HISS + one-dimensional multiphonon theory with HSE06 coupling run on hexagonal La2O3 (P-3m1), Ni on La's site, net spin 2 μB at charge -1 and 1 μB at charge -2, in a metastable form at charge -1 (remark: it has rearranged away from the named sites; such values missed their lab check badly, and real capture can be far faster) finished: electron capture cross section by direct multiphonon emission at 300 K for the defect in charge state -1 = 2.1e-18 cm²
DD-r²SCAN + one-dimensional multiphonon theory with HSE06 coupling run on w-AlN, Vac_Al-C_N associate, μ_tot(q = 0) = 0 μB, μ_tot(q = -1) = 1 μB, q = 0 in a metastable atomic configuration (remark: one charge is never the lowest (negative U); the same atoms are lower as another defect; a lower electronic state was found; the carrier changes its orbital on the way; other routes probably dominate; such values missed their lab check badly, and real capture can be far faster) finished: hole trapping cross-section at 300 K, direct multiphonon mechanism, trap charge -1 before capture = 3.1e-15 cm²
DD-r²SCAN + one-dimensional multiphonon theory with HSE06 coupling run on c-BN, B_N, spin magnetic moments of 1 and 0 μB in charge states -1 and -2, respectively (remark: such values missed their lab check badly, and real capture can be far faster) finished: electron capture cross section by direct multiphonon emission at 300 K for the defect in charge state -1 = 1.7e-22 cm²
HSE06 + one-dimensional multiphonon theory run on ordered Hf₀.₅Zr₀.₅O₂ (Pc), S_O, on the O sublattice with 2 Hf and 1 Zr neighbours, average bond length 2.11 Å, total magnetization 0 μB for q = +4 and 1 μB for q = +3, in a metastable structure at q = +4 (remark: it has rearranged away from the named sites; one charge is never the lowest (negative U); other routes probably dominate; depends on where the coupling is taken; such values missed their lab check badly, and real capture can be far faster) finished: electron capture cross section by direct multiphonon emission at 300 K for the defect in charge state +4 = 1.2e-24 cm², electron capture cross section by direct multiphonon emission at 450 K for the defect in charge state +4 = 6.1e-24 cm², electron capture coefficient Cn at 300 K by direct multiphonon capture, initial charge state +4 = 1.1e-17 cm³/s
HSE06 + one-dimensional multiphonon theory run on α-Al₂O₃, Ni_Al, spin magnetic moments of 1 and 2 μB in charge states 0 and -1, respectively (remark: the carrier changes its orbital on the way; from an extrapolated curve; other routes probably dominate; such values missed their lab check badly, and real capture can be far faster) finished: hole trapping cross-section at 300 K, direct multiphonon mechanism, trap charge -1 before capture = 1.4e-18 cm², hole trapping cross-section at 150 K, direct multiphonon mechanism, trap charge -1 before capture = 2.2e-18 cm², hole trapping cross-section at 450 K, direct multiphonon mechanism, trap charge -1 before capture = 1.4e-18 cm², Cp (300 K, direct multiphonon capture, defect charge q = -1 before capture) = 1.1e-11 cm³/s, Ea(σp) near 300 K, q = -1 before capture = -0.01 eV
r²SCAN + one-dimensional multiphonon theory with HSE06 coupling run on beta-Si₃N₄, Vac_N-C_Si associate, N site with Si coordination number 3 and average bond distance 1.74 Å, supercell moment 1 μB for charge -2, 0 μB for charge -3, metastable atomic arrangement for charge -2 (remark: it has rearranged away from the named sites; the same atoms are lower as another defect; from an extrapolated curve; other routes probably dominate; such values missed their lab check badly, and real capture can be far faster) finished: hole trapping cross-section at 300 K, direct multiphonon mechanism, trap charge -3 before capture = 5.3e-19 cm²
HISS + one-dimensional multiphonon theory with HSE06 coupling run on ZnGaInO₄ (P2/m), Vac_Zn-N_O associate, cation-ordered structure, O site coordinated by 2 Ga + 2 Zn, average distance 2.03 Å, total magnetic moment 0 μB for q = -1 and 1 μB for q = -2, metastable configuration for q = -1 (remark: one charge is never the lowest (negative U); a lower electronic state was found; near or past the s-wave limit, so it only shows fast capture; such values missed their lab check badly, and real capture can be far faster) finished: hole trapping cross-section at 300 K, direct multiphonon mechanism, trap charge -2 before capture = 1.5e-13 cm²
HISS + one-dimensional multiphonon theory with HSE06 coupling run on zinc-blende GaAs, Vac_Ga-Si_As associate, spin magnetic moments of 0 and 1 μB in charge states -2 and -3, respectively (remark: the pair isn't bound at some charges; from an extrapolated curve; other routes probably dominate; such values missed their lab check badly, and real capture can be far faster) finished: electron capture cross section by direct multiphonon emission at 300 K for the defect in charge state -2 = 3.9e-20 cm²